Relaxed structures from a DFT study of C on Si's site near the interface of Al2O3 on 4H-SiC(0001)

They can include metastable forms and reference structures, such as a clean host or a free molecule. Learned potentials proposed many of the starting structures, and made any amorphous part.

A periodic cell (Al50C76H4O81Si74, charge -2), relaxed in r2SCAN:
285
Lattice="11.0974 0 0 -0.4268 11.0892 0 0.2194 0.2714 24.2736" pbc="T T T"
C 4.231 4.268 0.029
C 8.175 0.799 0.122
C 10.305 3.077 0.228
C 7.286 3.744 0.216
C 0.481 8.179 0.216
C 5.588 9.663 0.179
C 0.047 0.074 0.3
C 5.18 1.485 0.325
C 8.671 8.909 0.278
C 2.589 10.462 0.324
C 2.156 2.3 0.368
C 1.283 5.22 0.367
C 9.397 5.992 0.415
C 6.295 6.702 0.361
C 3.573 7.489 0.427
Si 6.481 0.268 0.801
Si 8.583 2.534 0.786
Si 5.53 3.293 0.771
Si 6.818 8.405 0.845
Si 8.99 10.677 0.849
Si 0.437 1.83 0.886
Si 2.693 4.047 0.914
Si 7.629 5.473 0.897
Si 1.786 6.979 0.87
Si 0.878 9.887 0.89
Si 3.483 1.081 0.968
Si 10.681 4.754 1.034
Si 9.915 7.696 0.984
Si 3.965 9.218 0.955
C 4.932 6.931 1.135
C 4.762 6.315 2.612
C 6.475 0.321 2.734
C 8.597 2.542 2.724
C 5.594 3.297 2.716
C 3.469 1.087 2.822
C 0.486 1.819 2.782
C 2.623 4.049 2.796
C 7.728 5.493 2.788
C 1.76 6.985 2.775
C 9.891 7.718 2.841
C 6.944 8.487 2.752
C 3.89 9.257 2.814
C 0.912 9.938 2.784
C 9.029 10.692 2.755
C 10.713 4.761 2.87
Si 6.879 2.066 3.337
Si 5.991 5.038 3.322
Si 3.089 5.783 3.341
Si 5.203 7.992 3.291
Si 1.758 0.578 3.405
Si 9.868 1.327 3.385
Si 3.913 2.828 3.396
Si 0.925 3.539 3.421
Si 8.989 4.258 3.414
Si 0.073 6.494 3.443
Si 8.163 7.23 3.402
Si 2.198 8.714 3.407
Si 10.298 9.457 3.409
Si 7.327 10.195 3.385
Si 4.345 10.95 3.413
C 1.763 0.579 5.303
C 9.873 1.327 5.295
C 6.882 2.065 5.265
C 3.903 2.806 5.299
C 0.921 3.538 5.315
C 9.01 4.27 5.311
C 6.014 5.035 5.256
C 3.066 5.773 5.27
C 0.066 6.494 5.329
C 8.165 7.236 5.302
C 5.188 7.992 5.268
C 2.195 8.713 5.307
C 10.302 9.461 5.306
C 7.319 10.199 5.291
C 4.332 10.944 5.307
Si 6.465 0.341 5.905
Si 3.475 1.081 5.912
Si 0.487 1.812 5.919
Si 8.58 2.55 5.912
Si 5.611 3.308 5.89
Si 2.633 4.047 5.905
Si 10.726 4.765 5.925
Si 7.725 5.512 5.901
Si 4.762 6.275 5.896
Si 1.78 6.985 5.919
Si 9.872 7.73 5.918
Si 6.879 8.471 5.907
Si 3.914 9.206 5.91
Si 0.916 9.941 5.921
Si 9.019 10.691 5.915
C 6.455 0.329 7.8
C 3.471 1.075 7.805
C 0.489 1.805 7.814
C 8.578 2.546 7.812
C 5.617 3.302 7.795
C 2.625 4.035 7.808
C 10.726 4.761 7.819
C 7.739 5.513 7.799
C 4.757 6.255 7.806
C 1.771 6.975 7.819
C 9.874 7.732 7.804
C 6.883 8.467 7.81
C 3.898 9.207 7.82
C 0.917 9.932 7.814
C 9.018 10.687 7.808
Si 8.149 0.817 8.433
Si 5.184 1.572 8.414
Si 2.201 2.308 8.432
Si 10.291 3.028 8.427
Si 7.316 3.805 8.444
Si 4.336 4.529 8.427
Si 1.339 5.251 8.447
Si 9.445 6.01 8.434
Si 6.466 6.739 8.445
Si 3.476 7.479 8.445
Si 0.484 8.202 8.441
Si 8.587 8.958 8.435
Si 2.619 10.441 8.444
Si 10.734 11.16 8.431
Si 5.607 9.693 8.453
C 8.128 0.805 10.335
C 5.182 1.577 10.294
C 10.277 3.009 10.314
C 4.334 4.514 10.334
C 9.461 6.021 10.314
C 6.471 6.728 10.34
C 0.488 8.186 10.342
C 8.581 8.959 10.319
C 10.735 11.141 10.322
C 2.205 2.307 10.35
C 7.325 3.818 10.371
C 1.333 5.229 10.364
C 3.462 7.47 10.353
C 5.597 9.684 10.37
C 2.615 10.447 10.357
Si 3.492 1.088 10.948
Si 0.483 1.787 10.9
Si 8.561 2.525 10.893
Si 5.624 3.29 10.923
Si 2.631 4.027 10.942
Si 10.693 4.747 10.942
Si 4.769 6.245 10.944
Si 9.004 10.676 10.906
Si 6.413 0.325 10.976
Si 7.788 5.561 11.028
Si 1.757 6.944 10.962
Si 9.863 7.741 10.957
Si 6.881 8.445 10.999
Si 3.888 9.192 10.956
Si 0.913 9.903 10.954
H 0.516 1.743 12.376
H 4.736 6.214 12.437
O 10.573 4.669 12.527
O 9.071 10.74 12.545
O 6.197 0.403 12.618
O 3.63 1.17 12.63
O 8.437 2.454 12.56
O 5.606 3.203 12.601
O 2.779 4.029 12.63
O 1.828 6.892 12.629
O 9.748 7.902 12.616
O 6.918 8.302 12.6
O 3.783 9.286 12.609
O 0.891 9.694 12.601
O 7.996 5.712 12.664
Al 4.257 10.853 13.486
Al 4.014 2.898 13.556
Al 8.109 7.421 13.559
Al 6.898 2.326 13.733
Al 9.344 4.092 13.653
Al 1.996 8.486 13.682
Al 10.157 9.43 13.696
Al 9.565 1.038 13.761
Al 2.547 5.408 13.942
O 10.323 2.613 14.136
O 10.474 11.112 14.42
O 7.962 1.009 14.611
O 5.113 1.905 14.627
O 7.722 3.751 14.585
O 8.694 8.893 14.628
O 2.712 10.129 14.595
O 3.929 4.371 14.742
O 2.87 7.065 14.731
O 0.462 8.758 14.776
O 2.024 1.661 14.885
Al 1.087 11.033 14.891
O 1.255 4.534 14.961
O 9.751 5.21 15.045
Al 0.698 2.782 15.068
O 5.163 10.429 15.127
O 7.614 6.8 15.235
Al 7.933 5.113 15.732
Al 6.686 11.159 15.791
Al 0.118 5.469 15.985
Al 3.824 9.585 16.059
Al 8.139 8.357 16.236
Al 4.728 1.359 16.254
Al 4.431 4.371 16.435
Al 2.823 7.139 16.494
O 10.948 2.355 16.635
O 0.954 6.871 16.613
Al 0.355 8.599 16.615
O 0.572 10.649 16.629
O 6.222 4.352 16.769
O 4.519 7.97 16.828
O 2.298 8.857 16.825
O 6.391 1.368 16.884
O 7.361 9.985 16.905
O 3.464 11.089 17.004
O 4.037 2.75 17.145
O 9.694 8.425 17.165
O 8.887 5.048 17.317
O 3.232 5.505 17.265
Al 0.229 0.922 17.598
O 0.338 4.672 17.631
Al 6.828 2.917 17.727
O 7.274 7.41 17.711
Al 10.029 3.539 17.759
Al 1.922 10.395 17.862
O 8.516 2.611 18.106
Al 5.61 7.734 18.224
O 1.861 1.045 18.377
Al 1.867 5.131 18.428
Al 8.626 6.45 18.38
O 9.64 11.179 18.542
Al 3.278 2.075 18.6
O 0.58 9.034 18.634
Al 7.122 10.255 18.703
O 5.538 9.434 18.89
Al 9.897 9.043 19.025
O 10.645 2.549 19.206
O 2.356 3.511 19.198
O 2.736 9.888 19.317
O 4.611 1.125 19.445
Al 9.128 1.414 19.409
O 6.119 3.426 19.373
O 9.798 7.205 19.449
O 7.374 0.759 19.53
O 5.324 6.422 19.513
O 8.169 9.232 19.632
O 1.663 6.413 19.658
Al 4.315 10.415 19.705
O 8.103 5.481 19.767
Al 1.78 8.382 19.877
Al 6.445 5.093 19.966
Al 0.997 2.795 20.132
Al 5.846 2.028 20.498
O 3.332 8.031 20.716
O 10.191 9.672 20.924
O 1.481 1.294 21.004
Al 9.392 6.259 20.969
Al 4.429 6.816 21.133
O 9.593 1.137 21.204
O 0.649 4.152 21.171
Al 1.503 5.777 21.419
Al 8.504 9.127 21.449
O 3.378 5.378 21.532
O 4.504 10.256 21.451
Al 10.695 11.311 21.505
O 4.334 2.446 21.575
O 1.376 9.085 21.561
O 11.017 6.836 21.723
O 7.167 2.317 21.786
O 6.415 5.128 21.775
O 8.253 7.341 21.814
O 5.763 7.854 21.809
O 9.239 4.651 22.004
O 7.268 10.331 21.969
Al 3.049 9.23 22.145
Al 2.898 1.351 22.163
Al 8.23 0.923 22.395
Al 7.622 3.954 22.536
Al 5.757 9.554 22.518
Al 3.868 3.972 22.602
Al 0.013 8.485 22.566
Al 10.837 4.179 22.741
Al 6.797 6.749 22.696
O 0.42 0.387 23.143
O 2.465 2.746 23.139
O 9.4 9.162 23.117
O 2.764 10.89 23.058
O 1.21 5.26 23.2
O 3.714 7.963 23.225
H 5.355 1.742 23.505
H 9.692 6.311 23.603

A periodic cell (Al50C76H4O81Si74, charge -1, net moment 1 μB), relaxed in r2SCAN:
285
Lattice="11.0974 0 0 -0.4268 11.0892 0 0.2194 0.2714 24.2736" pbc="T T T"
C 8.167 0.803 0.121
C 10.312 3.073 0.225
C 7.303 3.767 0.214
C 6.608 6.709 0.163
C 0.449 8.198 0.216
C 5.583 9.631 0.179
C 0.067 0.096 0.303
C 5.148 1.575 0.31
C 4.231 4.62 0.315
C 8.702 8.941 0.267
C 2.607 10.429 0.309
C 2.217 2.331 0.404
C 1.272 5.216 0.392
C 9.489 5.971 0.435
C 3.486 7.337 0.409
Si 6.46 0.282 0.793
Si 8.582 2.531 0.788
Si 5.582 3.361 0.848
Si 6.906 8.369 0.756
Si 0.452 1.844 0.887
Si 7.718 5.503 0.861
Si 1.687 6.982 0.89
Si 3.95 9.126 0.909
Si 0.873 9.887 0.891
Si 9.001 10.692 0.851
Si 3.49 1.057 0.994
Si 2.61 4.069 1.043
C 4.305 6.09 0.958
Si 9.911 7.696 0.985
Si 10.693 4.731 1.06
C 4.639 6.2 2.541
C 6.444 0.3 2.718
C 8.575 2.52 2.724
C 6.882 8.437 2.698
C 3.454 1.053 2.835
C 0.466 1.797 2.785
C 5.578 3.269 2.75
C 7.708 5.475 2.77
C 1.705 6.961 2.793
C 9.856 7.705 2.843
C 3.866 9.198 2.776
C 0.892 9.921 2.783
C 8.999 10.665 2.753
C 2.574 4.009 2.879
C 10.69 4.733 2.893
Si 5.976 5.014 3.316
Si 5.156 7.915 3.287
Si 1.734 0.554 3.417
Si 9.841 1.299 3.389
Si 6.867 2.03 3.355
Si 3.887 2.787 3.435
Si 8.959 4.238 3.419
Si 3.003 5.75 3.402
Si 8.127 7.202 3.387
Si 2.162 8.682 3.409
Si 10.273 9.437 3.414
Si 7.287 10.153 3.359
Si 4.324 10.901 3.405
Si 0.875 3.502 3.473
Si 0.024 6.473 3.465
C 5.982 5.005 5.248
C 5.149 7.925 5.231
C 1.737 0.552 5.309
C 9.845 1.298 5.295
C 6.858 2.028 5.271
C 3.878 2.772 5.319
C 0.881 3.503 5.347
C 8.977 4.243 5.314
C 3.017 5.737 5.306
C 0.029 6.467 5.343
C 8.136 7.209 5.29
C 2.164 8.682 5.304
C 10.275 9.436 5.306
C 7.285 10.158 5.27
C 4.306 10.899 5.297
Si 6.439 0.302 5.905
Si 3.45 1.042 5.922
Si 0.455 1.777 5.938
Si 8.555 2.521 5.92
Si 5.59 3.276 5.9
Si 2.596 4.008 5.935
Si 10.689 4.738 5.945
Si 7.696 5.487 5.902
Si 4.723 6.224 5.909
Si 1.74 6.959 5.941
Si 9.84 7.707 5.924
Si 6.85 8.432 5.894
Si 3.881 9.166 5.902
Si 0.887 9.913 5.928
Si 8.986 10.66 5.912
C 6.43 0.298 7.796
C 3.449 1.044 7.808
C 0.463 1.774 7.824
C 8.555 2.52 7.815
C 5.596 3.275 7.798
C 2.599 4.002 7.824
C 10.698 4.736 7.83
C 7.712 5.488 7.796
C 4.73 6.224 7.808
C 1.742 6.95 7.828
C 9.845 7.708 7.805
C 6.85 8.437 7.795
C 3.876 9.172 7.807
C 0.893 9.904 7.815
C 8.989 10.66 7.802
Si 8.125 0.791 8.437
Si 5.163 1.544 8.418
Si 2.177 2.275 8.446
Si 10.266 3.002 8.437
Si 4.312 4.498 8.437
Si 9.418 5.988 8.44
Si 6.44 6.711 8.448
Si 3.449 7.45 8.449
Si 0.456 8.177 8.449
Si 8.557 8.933 8.433
Si 2.598 10.411 8.444
Si 10.706 11.131 8.434
Si 7.295 3.781 8.45
Si 1.313 5.224 8.459
Si 5.58 9.663 8.451
C 8.106 0.784 10.336
C 5.164 1.555 10.294
C 10.257 2.988 10.32
C 4.315 4.49 10.338
C 9.44 6.002 10.315
C 6.451 6.707 10.34
C 0.468 8.164 10.345
C 8.557 8.94 10.316
C 10.714 11.117 10.32
C 2.185 2.28 10.36
C 7.307 3.8 10.373
C 1.315 5.206 10.367
C 3.442 7.444 10.352
C 5.572 9.657 10.363
C 2.598 10.423 10.354
Si 0.461 1.762 10.904
Si 8.541 2.506 10.899
Si 5.607 3.268 10.928
Si 10.676 4.729 10.941
Si 4.75 6.222 10.946
Si 0.895 9.883 10.949
Si 8.984 10.657 10.911
Si 6.392 0.297 10.976
Si 3.477 1.065 10.956
Si 2.612 4.004 10.952
Si 7.771 5.545 11.035
Si 1.738 6.921 10.969
Si 9.842 7.724 10.959
Si 6.859 8.425 10.999
Si 3.865 9.165 10.956
H 0.488 1.715 12.379
H 4.718 6.195 12.439
O 10.572 4.669 12.526
O 9.069 10.739 12.547
O 6.175 0.351 12.61
O 3.624 1.15 12.634
O 8.427 2.449 12.563
O 5.594 3.189 12.603
O 2.767 4.016 12.636
O 1.826 6.877 12.634
O 9.739 7.901 12.615
O 6.902 8.293 12.6
O 3.747 9.254 12.612
O 0.882 9.686 12.595
O 7.988 5.711 12.667
Al 4.249 10.83 13.484
Al 3.992 2.886 13.573
Al 8.109 7.436 13.56
Al 9.351 4.111 13.661
Al 2.015 8.493 13.673
Al 10.175 9.44 13.691
Al 9.569 1.05 13.755
Al 6.9 2.361 13.752
Al 2.556 5.427 13.935
O 10.324 2.628 14.141
O 10.496 11.132 14.406
O 7.962 1.029 14.604
O 5.129 1.93 14.64
O 7.733 3.774 14.589
O 8.701 8.918 14.617
O 2.724 10.159 14.597
O 3.933 4.385 14.74
O 2.891 7.088 14.727
O 0.478 8.763 14.769
O 2.049 1.71 14.856
Al 1.11 11.078 14.875
O 1.262 4.566 14.957
O 9.764 5.24 15.04
Al 0.709 2.819 15.054
O 5.172 10.44 15.127
O 7.625 6.828 15.24
Al 7.944 5.141 15.729
Al 6.691 11.177 15.781
Al 0.133 5.504 15.982
Al 3.841 9.615 16.068
Al 8.16 8.393 16.228
Al 4.747 1.389 16.265
Al 4.448 4.397 16.428
Al 2.849 7.166 16.489
O 10.986 2.396 16.636
O 0.98 6.899 16.62
Al 0.388 8.627 16.597
O 0.612 10.693 16.616
O 6.242 4.38 16.761
O 4.542 8.005 16.836
O 2.321 8.887 16.828
O 6.411 1.387 16.892
O 7.374 10.015 16.901
O 3.488 11.121 17.021
O 9.724 8.485 17.143
O 4.059 2.779 17.156
O 8.904 5.069 17.305
O 3.258 5.536 17.266
Al 0.263 0.956 17.58
O 0.358 4.713 17.636
Al 6.863 2.946 17.709
O 7.305 7.447 17.716
Al 10.057 3.573 17.758
Al 1.942 10.43 17.865
O 8.549 2.634 18.089
Al 5.641 7.779 18.222
O 1.876 1.084 18.395
Al 1.889 5.172 18.424
Al 8.651 6.469 18.361
O 9.68 11.23 18.536
Al 3.295 2.115 18.61
O 0.611 9.074 18.629
Al 7.139 10.312 18.69
O 5.563 9.481 18.905
Al 9.926 9.075 18.981
O 10.665 2.61 19.227
O 2.385 3.558 19.211
O 2.748 9.945 19.333
Al 9.167 1.457 19.402
O 6.161 3.463 19.358
O 9.853 7.226 19.394
O 7.398 0.812 19.54
O 4.611 1.179 19.513
O 5.362 6.458 19.514
O 8.216 9.304 19.602
O 1.711 6.439 19.681
Al 4.331 10.454 19.723
O 8.149 5.491 19.751
Al 6.484 5.123 19.949
Al 1.808 8.42 19.872
Al 1.026 2.844 20.14
Al 5.906 2.083 20.494
O 3.379 8.091 20.69
Al 9.457 6.289 20.913
O 10.238 9.709 20.933
O 1.551 1.376 21.06
Al 4.472 6.877 21.111
O 9.643 1.17 21.199
O 0.68 4.191 21.195
Al 1.533 5.813 21.439
Al 8.543 9.192 21.405
Al 11.181 0.264 21.498
O 4.52 10.297 21.477
O 4.444 2.587 21.632
O 3.432 5.459 21.605
O 8.309 7.41 21.647
O 1.402 9.093 21.569
O -0.047 6.853 21.723
O 7.225 2.359 21.786
O 6.445 5.17 21.771
O 5.783 7.913 21.8
O 9.255 4.704 22.011
O 7.3 10.379 21.96
Al 3.068 9.245 22.145
Al 3.018 1.449 22.162
Al 8.279 0.962 22.383
Al 7.652 3.991 22.53
Al 0.01 8.516 22.548
Al 5.801 9.594 22.5
Al 6.923 6.83 22.584
Al 3.963 4.133 22.703
Al 10.839 4.222 22.748
O 9.391 9.147 23.111
O 2.77 10.94 23.059
O 0.393 0.375 23.15
O 2.651 2.841 23.208
O 1.228 5.257 23.23
O 3.63 7.9 23.216
H 5.345 1.806 23.491
H 9.744 6.297 23.62

A periodic cell (Al50C76H4O81Si74), relaxed in r2SCAN:
285
Lattice="11.0974 0 0 -0.4268 11.0892 0 0.2194 0.2714 24.2736" pbc="T T T"
C 8.164 0.792 0.119
C 10.309 3.072 0.217
C 7.294 3.745 0.21
C 0.46 8.184 0.211
C 5.573 9.637 0.177
C 0.05 0.079 0.295
C 5.15 1.556 0.308
C 4.3 4.623 0.269
C 6.253 6.605 0.302
C 8.653 8.881 0.255
C 2.594 10.441 0.297
C 2.231 2.352 0.382
C 1.257 5.226 0.376
C 9.392 5.983 0.415
C 3.564 7.369 0.369
Si 6.465 0.282 0.798
Si 8.589 2.517 0.788
C 4.712 6.209 0.8
Si 6.831 8.37 0.798
Si 0.456 1.842 0.88
Si 5.582 3.326 0.853
Si 7.647 5.452 0.909
Si 1.737 6.979 0.872
Si 3.94 9.159 0.913
Si 0.868 9.883 0.888
Si 8.979 10.667 0.852
Si 3.487 1.062 0.988
Si 2.637 4.09 1.015
Si 10.661 4.74 1.043
Si 9.908 7.684 0.984
C 4.714 6.226 2.536
C 6.452 0.3 2.718
C 8.584 2.52 2.72
C 6.892 8.44 2.709
C 3.46 1.058 2.828
C 0.479 1.803 2.774
C 5.587 3.267 2.751
C 7.713 5.469 2.787
C 1.731 6.964 2.773
C 9.867 7.702 2.837
C 3.876 9.207 2.778
C 0.899 9.922 2.777
C 9.007 10.663 2.75
C 2.596 4.024 2.853
C 10.695 4.74 2.874
Si 5.989 5.005 3.344
Si 5.167 7.935 3.315
Si 1.742 0.556 3.416
Si 9.855 1.301 3.387
Si 6.877 2.029 3.362
Si 3.896 2.79 3.432
Si 8.976 4.232 3.428
Si 3.041 5.763 3.374
Si 8.144 7.202 3.4
Si 2.172 8.689 3.408
Si 10.284 9.437 3.414
Si 7.299 10.163 3.37
Si 4.331 10.911 3.412
Si 0.89 3.512 3.456
Si 0.044 6.474 3.457
C 5.162 7.936 5.241
C 1.747 0.555 5.304
C 9.857 1.301 5.289
C 6.87 2.031 5.271
C 3.888 2.776 5.312
C 0.897 3.511 5.331
C 8.991 4.245 5.314
C 5.996 5.006 5.259
C 3.044 5.747 5.281
C 0.046 6.47 5.332
C 8.147 7.211 5.291
C 2.175 8.687 5.299
C 10.286 9.437 5.302
C 7.296 10.162 5.272
C 4.316 10.905 5.297
Si 6.448 0.305 5.911
Si 3.458 1.047 5.924
Si 0.467 1.784 5.935
Si 8.567 2.522 5.924
Si 5.599 3.275 5.907
Si 2.611 4.015 5.926
Si 10.705 4.742 5.944
Si 7.711 5.488 5.911
Si 4.739 6.231 5.915
Si 1.757 6.963 5.933
Si 9.855 7.709 5.926
Si 6.864 8.439 5.904
Si 3.889 9.174 5.909
Si 0.897 9.918 5.929
Si 9 10.664 5.915
C 6.44 0.302 7.797
C 3.458 1.049 7.806
C 0.473 1.781 7.818
C 8.565 2.523 7.814
C 5.605 3.277 7.798
C 2.61 4.01 7.814
C 10.709 4.74 7.825
C 7.724 5.492 7.798
C 4.741 6.229 7.807
C 1.754 6.953 7.82
C 9.856 7.71 7.802
C 6.861 8.44 7.798
C 3.885 9.177 7.808
C 0.902 9.908 7.813
C 8.999 10.664 7.801
Si 8.134 0.794 8.439
Si 5.171 1.547 8.422
Si 2.186 2.282 8.443
Si 10.277 3.006 8.439
Si 4.321 4.502 8.437
Si 9.43 5.991 8.443
Si 0.468 8.18 8.448
Si 8.569 8.937 8.436
Si 2.606 10.416 8.448
Si 10.717 11.136 8.435
Si 7.305 3.783 8.453
Si 1.323 5.229 8.457
Si 6.451 6.715 8.452
Si 3.459 7.454 8.451
Si 5.59 9.667 8.455
C 8.114 0.787 10.336
C 5.172 1.558 10.295
C 10.265 2.992 10.321
C 4.322 4.494 10.334
C 9.448 6.005 10.316
C 6.459 6.709 10.341
C 0.476 8.167 10.344
C 8.566 8.943 10.316
C 10.722 11.121 10.32
C 2.193 2.286 10.355
C 7.316 3.802 10.371
C 1.323 5.21 10.364
C 3.449 7.449 10.351
C 5.58 9.66 10.364
C 2.605 10.428 10.355
Si 0.47 1.767 10.905
Si 8.548 2.509 10.901
Si 5.616 3.272 10.925
Si 2.619 4.008 10.949
Si 10.683 4.733 10.946
Si 4.757 6.225 10.947
Si 8.991 10.66 10.911
Si 6.399 0.301 10.979
Si 3.483 1.07 10.957
Si 7.779 5.547 11.037
Si 1.745 6.925 10.967
Si 9.85 7.727 10.961
Si 6.867 8.428 11.001
Si 3.872 9.17 10.959
Si 0.901 9.886 10.953
H 0.503 1.719 12.38
H 4.724 6.197 12.439
O 10.576 4.675 12.531
O 9.07 10.74 12.547
O 6.178 0.355 12.613
O 3.628 1.158 12.637
O 8.429 2.449 12.565
O 5.604 3.199 12.598
O 2.771 4.021 12.632
O 1.828 6.877 12.633
O 9.741 7.903 12.617
O 6.907 8.295 12.601
O 3.752 9.26 12.613
O 0.884 9.687 12.598
O 7.995 5.71 12.67
Al 4.247 10.834 13.48
Al 4.009 2.905 13.564
Al 8.109 7.434 13.562
Al 9.352 4.115 13.665
Al 2.006 8.492 13.677
Al 10.166 9.441 13.694
Al 9.565 1.052 13.756
Al 6.902 2.363 13.754
Al 2.55 5.429 13.932
O 10.325 2.629 14.138
O 10.485 11.13 14.412
O 7.962 1.03 14.61
O 5.137 1.949 14.638
O 7.734 3.774 14.596
O 8.698 8.916 14.625
O 2.716 10.152 14.602
O 3.932 4.397 14.734
O 2.876 7.09 14.729
O 0.469 8.764 14.777
O 2.039 1.695 14.88
Al 1.098 11.069 14.88
O 1.262 4.561 14.962
Al 0.705 2.812 15.059
O 9.759 5.234 15.06
O 5.156 10.464 15.139
O 7.621 6.825 15.244
Al 7.939 5.14 15.737
Al 6.691 11.179 15.787
Al 0.135 5.499 15.984
Al 3.824 9.62 16.068
Al 8.151 8.384 16.23
Al 4.744 1.382 16.251
Al 4.443 4.4 16.421
Al 2.84 7.168 16.489
O 10.962 2.391 16.637
O 0.974 6.895 16.633
Al 0.373 8.622 16.605
O 0.589 10.684 16.625
O 6.235 4.388 16.761
O 4.532 8.009 16.825
O 2.309 8.888 16.845
O 6.404 1.385 16.898
O 7.368 10.012 16.912
O 3.473 11.126 17.029
O 4.057 2.779 17.143
O 9.707 8.457 17.164
O 8.883 5.065 17.332
O 3.254 5.539 17.268
Al 0.238 0.95 17.579
O 0.346 4.707 17.641
Al 6.856 2.95 17.695
O 7.292 7.445 17.723
Al 10.043 3.569 17.757
Al 1.925 10.439 17.863
O 8.535 2.623 18.098
Al 5.627 7.777 18.204
O 1.853 1.095 18.394
Al 1.881 5.173 18.417
Al 8.639 6.476 18.377
Al 3.287 2.114 18.587
O 0.586 9.067 18.637
O 9.661 11.211 18.551
Al 7.125 10.301 18.7
O 5.545 9.473 18.904
Al 9.904 9.073 18.994
O 10.651 2.598 19.229
O 2.386 3.559 19.205
O 2.713 9.97 19.345
Al 9.155 1.453 19.406
O 6.163 3.454 19.355
O 9.809 7.239 19.449
O 4.599 1.179 19.501
O 5.347 6.45 19.504
O 7.375 0.804 19.561
O 8.189 9.288 19.633
O 1.698 6.441 19.684
Al 4.311 10.459 19.699
O 8.116 5.517 19.785
Al 6.46 5.11 19.945
Al 1.791 8.423 19.858
Al 1.026 2.83 20.119
Al 5.925 2.051 20.464
O 3.375 8.114 20.662
Al 9.413 6.284 20.952
O 10.221 9.687 20.961
O 1.545 1.37 21.06
Al 4.443 6.88 21.059
O 9.635 1.155 21.202
O 0.678 4.177 21.184
Al 1.51 5.806 21.427
Al 8.522 9.163 21.428
Al 11.174 0.255 21.493
O 4.514 10.31 21.46
O 4.461 2.581 21.618
O 3.427 5.469 21.597
O 1.394 9.08 21.564
O 11.021 6.84 21.743
O 7.223 2.338 21.789
O 6.41 5.134 21.79
O 8.265 7.369 21.793
O 5.755 7.89 21.813
O 9.246 4.678 22.015
O 7.287 10.357 21.978
Al 3.025 1.453 22.138
Al 3.058 9.271 22.115
Al 8.275 0.941 22.38
Al 7.652 3.955 22.52
Al 0.004 8.514 22.538
Al 5.772 9.594 22.489
Al 6.821 6.772 22.624
Al 3.994 4.125 22.653
Al 10.843 4.195 22.729
O 0.391 0.361 23.147
O 9.381 9.15 23.124
O 2.77 10.948 23.051
O 2.666 2.848 23.186
O 1.226 5.249 23.218
O 3.644 7.964 23.203
H 5.351 1.8 23.488
H 9.682 6.298 23.603
